Simulation summary

gaseous IF2⁺, singlet, cation of: iodine difluoride by ωB97X-D3(BJ) -> I partial atomic charge (Hirshfeld) 1.08 e, Hirshfeld charge per F atom -0.04 e
H loss from BHN(C(CH$_3$)(NCH$_3$))(CH$_3$)* to give BN(C(CH$_3$)(NCH$_3$))(CH$_3$)* + H* on the Ru(0001) facet by rev-vdW-DF2 (remark: not checked against measurements) -> ΔE$_{rxn}$ (species adsorbed separately) -0.01 eV
the gas-phase dissociative ionization e⁻ + GeMe3(NSi2H6) → GeMe3 + NSi2H6⁺ (rearranged) + 2 e⁻ by ωB97M-V//ωB97X-D3(BJ) (remark: not checked against measurements) -> minimum energy thermochemically required for the reaction at 0 K 9.91 eV
HN(CH$_3$)$_2$(a) → N(CH$_3$)$_2$(a) + H(a) on the Si-terminated (110) face of Mo$_5$Si$_3$ by RPBE//rev-vdW-DF2 (remark: not checked against measurements) -> ΔE$_{rxn}$ (species adsorbed separately) -0.58 eV
bixbyite In$_2$O$_3$ (Ia-3, no. 206), O self-interstitial (O$_{i}$), charge -1, spin 1/2, about C1 symmetry, nucleus: O with 4 In at 2.15 to 2.43 Å and 1 O at 2.23 Å, part of the defect and with the most spin by HSE06 (remark: this charge is never the stable one) -> Fermi contact hyperfine coupling a$_{iso}$ of ¹⁷O -40.7 MHz, electron–nuclear dipolar coupling constant T for ¹⁷O (A∥ = A$_{iso}$ + 2T) -104 MHz, nuclear quadrupole coupling constant of ¹⁷O -12.3 MHz, asymmetry of the EFG tensor 0.17, ∫(ρ↑ − ρ↓) dV over the atom's Voronoi cell 0.664 electrons, spin-up minus spin-down s occupation in the atom's PAW sphere 0.010 electrons
porous OSG (SiCOH) with CH3/Si = 2/3 (Si$_{27}$C$_{18}$O$_{45}$H$_{54}$ cell), reaction Si-O + H2 → Si-H + H-O of one molecule with one Si-O bond, for one representative 1.62 Å Si–O bond, attacked Si coordinated by 3 O and 1 C, leaving O by 2 Si, Si–O–Si angle 139° by rev-vdW-DF2 on r2SCAN+rVV10 geometries (remark: barely checked against measurements; the glass is a bond-switching model; probably about 0.2 eV too low, to judge by coupled cluster on molecules) -> transition-state energy relative to the gas-phase molecule and pristine glass 2.66 eV, energy barrier relative to the most stable pre-reaction complex at the bond 2.76 eV
the gas-phase dissociation CH3I → CH2I + H by B2GP-PLYP-D3(BJ)//ωB97X-D3(BJ) (remark: not checked against measurements) -> bond dissociation energy (BDE) at 0 K 4.21 eV
non-crystalline Si$_3$N$_4$ with 4.3 surface NH$_2$ and 4.3 surface NH per square nanometer, reaction N-H* + HfCp(NMe2)3 → N-Hf(C5H5)(NMe2)2* + HNMe2 (HfCp(NMe2)3 = (cyclopentadienyl)tris(dimethylamido)hafnium) at a full inhibitor layer of methanesulfonic acid (bound by MeSO3H + NH2* → CH3SO3* + NH3; 3.4 per nm²), less one molecule per cell,, 1.16 nm² periodic slab model by ωB97M-V//r2SCAN+rVV10 (remark: not checked against measurements; a spectator ligand has slipped on or left its metal; its edge-sharing tetrahedra may be unusually reactive; one patch of a glass that a learned potential made; the slab has a lower form) -> reaction energy with the products still adsorbed, referenced to the separated reactants 0.77 eV
a-InGaZnO$_4$ obtained at a quenching rate of 270 K ps⁻¹, O atom (neighbours Ga at 1.86 Å (which has 4 O), In at 2.04 Å (3 O), Zn at 2.06 Å (4 O); 2.55 Å from the defect) at an O vacancy holding one H (charge 0; as H on metal; the missing O was bonded to 2 In, 1 Ga and 1 Zn; nearest metals Ga at 1.8 Å, Zn at 1.8 Å, In at 2.3 Å, In at 3.5 Å and In at 3.6 Å) by LAK on r2SCAN geometries (remark: a learned potential made the glass; this form is never the stable one in HSE06) -> s-like net spin within the atom's PAW radius 0.005 electrons, p-orbital spin population in the atom's PAW sphere 0.089 electrons
F/a-HfO$_2$ at 6.7 F atoms nm⁻², surface F atom (bonded to Hf; level with the surface's top heavy atom) by r2SCAN+rVV10 (remark: one small patch, and a learned potential made the glass; the surface is metastable, as it has a lower form) -> length of the F–Hf bond 1.89 Å
RhSi (Pnma, no. 62), randomly distributed Si vacancies, 12% of Si sites, equivalent to 6.0 per 100 total lattice sites by PBEsol (remark: a cell changed shape, which a film might not allow) -> density of states at the Fermi level 0.38 states/(eV atom)
gaseous IrClBr2⁻, doublet, anion of: dibromochloroiridium by B2GP-PLYP-D3(BJ)//ωB97X-D3(BJ) (remark: a ground state's spin is unsure) -> relative electronic energy of the quartet state (doublet = 0) 0.16 eV